Calculated properties

Compound & Symmetry & Theory & Mean Bader basin volume (Ca) [Å³] & Mean Bader basin volume (Ni) [Å³] & Mean Bader basin volume (Te) [Å³] & Mean Bader basin volume (O) [Å³] \\
\hline
CaNi2TeO6 & R3 & r²SCAN+U & 11.2 & 9.3 & 8.8 & 12.7 \\